First-principles data

formula  space group  system  method  remark  result
gaseous (dimethylamino)trimethylsilane (SiMe3(NMe2))  -  Si atom (bonded to N and 3 C), isolated molecule  r2SCAN+rVV10  -  bonded Si–N distance 1.73 Å; smallest bond length d(Si–C) 1.87 Å; d$_{max}$(Si–C) 1.88 Å
β-silicon nitride  P6$_{3}$/m  Si on the N site, charge +1, C3 symmetry  DFT (r2SCAN)  -  Si–N bond length at the defect 1.936 Å; total magnetic moment (spin contribution) 0 μB
sapphire (aluminum oxide)  -  Si atom occupying an Al lattice site adjacent to a N atom occupying an O lattice site, charge 0, C1 symmetry  RPBE at r2SCAN's lattice  -  Si–N bond length at the defect 1.724 Å
(OH + H)/Si(100)-(2×1) (one pair per dimer, all OH on one side of the row)  -  Si atom (in a molecule with no bond to the surface; bonded to N and 3 C) of intact adsorbed SiMe3(NMe2), coverage 0.85 per nm²  r2SCAN+rVV10  -  bonded Si–N distance 1.77 Å; smallest bond length d(Si–C) 1.86 Å; d$_{max}$(Si–C) 1.87 Å; height relative to the topmost heavy atom of the surface before adsorption 2.7 Å
O-precovered Ru(0001) (0.25 ML, hcp sites, 2×2)  -  Si atom (bonded to N and 3 C) of intact adsorbed SiMe3(NEt2), coverage 0.99 per nm²  r2SCAN+rVV10  -  bonded Si–N distance 1.74 Å; smallest bond length d(Si–C) 1.86 Å; d$_{max}$(Si–C) 1.89 Å; height relative to the topmost heavy atom of the surface before adsorption 2.9 Å
diamond-cubic Ge  Fd-3m  N on Ge's site next to Si on Ge's site, at the measured lattice, charge 0, Cs symmetry  DFT (r2SCAN)  -  defect bond length d_Si-N from a single-k-point calculation in the 64-site supercell 1.797 Å; total magnetic moment (spin contribution) 1 μB
bare, unpassivated (-111) surface of the monoclinic polymorph of HfO$_{2}$  -  Si atom (bonded to N and 3 C) of intact adsorbed SiMe3(NMe2), coverage 0.76 per nm²  r2SCAN+rVV10  -  bonded Si–N distance 1.82 Å; smallest bond length d(Si–C) 1.86 Å; d$_{max}$(Si–C) 1.88 Å; height relative to the topmost heavy atom of the surface before adsorption 2.6 Å
bare monoclinic ZrO2(-111)  -  Si atom (in C3H10NSi; bonded to N and 3 C) of reacted SiMe3(NHSiMe3) (split into C3H9Si (on O) and C3H10NSi (on Zr)), coverage 0.75 per nm²  r2SCAN+rVV10  other products may be lower  bonded Si–N distance 1.76 Å; smallest bond length d(Si–C) 1.87 Å; d$_{max}$(Si–C) 1.88 Å; height relative to the topmost heavy atom of the surface before adsorption 2.0 Å
amorphous SiO$_{2}$ surface at a coverage of 4.1 OH per nm²  -  Si atom (in a molecule with no bond to the surface; bonded to N and 3 C) of intact adsorbed SiMe3(NMe2), coverage 0.69 per nm²  r2SCAN+rVV10  one small patch, and a learned potential made the glass; the surface is metastable, as it has a lower form  bonded Si–N distance 1.80 Å; smallest bond length d(Si–C) 1.86 Å; d$_{max}$(Si–C) 1.87 Å; height relative to the topmost heavy atom of the surface before adsorption 0.6 Å
bare, distorted (100) surface of cubic TaN  -  Si atom (bonded to N and 3 C; one of 2 alike) of intact adsorbed SiMe3(NHSiMe3), coverage 0.65 per nm²  r2SCAN+rVV10  the thin slab distorts; the surface is metastable, as it has a lower form; at best metastable, as a reacted form is lower  bonded Si–N distance 1.80 Å; smallest bond length d(Si–C) 1.86 Å; d$_{max}$(Si–C) 1.87 Å; height relative to the topmost heavy atom of the surface before adsorption 2.9 Å
bare W(110) slab  -  Si atom (in C5H16NSi2; bonded to N and 3 C) of reacted SiMe3(NHSiMe3) (split into C5H16NSi2 (on W) and CH3 (on W)), coverage 0.88 per nm²  r2SCAN+rVV10  other products may be lower  bonded Si–N distance 1.78 Å; smallest bond length d(Si–C) 1.86 Å; d$_{max}$(Si–C) 1.87 Å; height relative to the topmost heavy atom of the surface before adsorption 3.5 Å